formula	system	method	remark	⁷¹Ga QCC (C_Q) [MHz]
a-InGaZnO4 obtained at a quenching rate of 270 K ps⁻¹	Ga atom (bonded to 4 O at 1.82 to 1.87 Å), non-defective cell, melt-quench realization 2	LAK on r²SCAN geometries	such values missed their lab check; a learned potential made the glass	9.4